Compound  Symmetry  Case  Method  Remark  Result
RuIrGeSi  P21  -  DFT (r2SCAN)  -  density 11.44 g/cm³; mean distance to the nearest neighbour 2.382 Å; lattice constant a 4.807 Å; lattice constant b 4.850 Å; lattice constant c 4.906 Å; β of the conventional cell 91.31 °
HAsTe3  R-3  at 1 GPa  PBE+D3(BJ)  -  lattice constant a 7.134 Å; lattice constant c 15.13 Å; density 6.852 g/cm³; mean distance to the nearest neighbour 2.367 Å; shortest distance from As to its first shell of neighbours 2.864 Å; longest distance from As to its first shell of neighbours 2.922 Å
lanthanum monoselenide (LaSe)  Fm-3m, cubic  on the lattice of LaS  DFT (PBE)  -  density of states within about 0.2 eV of the Fermi level 0.543 states/eV per atom; mean Fermi velocity 7.374 10⁵ m/s
K₃RbSeO₄  R3m, rhombohedral  -  DFT (PBE)  doubtful  electron effective mass 2.53 m_e
ordered Sn₀.₂₅Si₀.₇₅O₂  C2, monoclinic  -  rigid-ion Morse (force field)  without LO-TO splitting  highest zone-center phonon 1057 cm-1
MoTaTe₄  P-6m2, hexagonal  +1% biaxial strain in the (0001) plane  rev-vdW-DF2  -  volume 26.4 Å³/atom
ordered CdS₀.₅Se₀.₅  Cm, monoclinic  Cm order with 50% unlike pairs  Stillinger-Weber (force field)  -  volume 26.2 Å³/atom
Cd₂ZnS₃  C2, monoclinic  -  HSE06@PBE  -  calculated smallest direct gap 2.367 eV
SnTiSi₂O₈  I-4m2, tetragonal  -  mBJ  -  hole mass (harmonic mean over directions) 2.442 m_e
Mg2WGeO6  R3  -  DFT (PBE)  -  formation energy -2.12 eV/atom
Pb5Zr3Ti2O15  R3m  +2.4% biaxial strain in the (0001) plane  DFT (PBE)  -  strain normal to the (0001) plane -1.458 %
ordered Mg₀.₆₂₅Cd₀.₃₇₅S  P222, orthorhombic  -  PET-OMAD-S (machine-learned potential)  -  volume 23.3 Å³/atom
ordered In₀.₅Al₀.₅N  P3m1, trigonal  -  DFT (PBEsol)  -  hole mass (harmonic mean over directions) 0.400 m_e
AuNi2  Immm  -  MACE-MPA-0 (machine-learned potential)  -  volume 13.3 Å³/atom
BaPbZr₂O₆  P4/mmm, tetragonal  +1% biaxial strain in the (001) plane, other dimensions held  DFT (PBE)  doubtful  electron effective mass 0.48 m_e
La₄Ga₂N₅  C2/m, monoclinic  -  PET-OMat-S (machine-learned potential)  -  shear modulus (Hill average) 35.80 GPa; Young's modulus (Hill average) 94.82 GPa; Poisson's ratio (Hill average) 0.325; longitudinal speed of sound in a polycrystal 4.629 km/s; transverse speed of sound in a polycrystal 2.359 km/s; elastic Debye temperature 300.5 K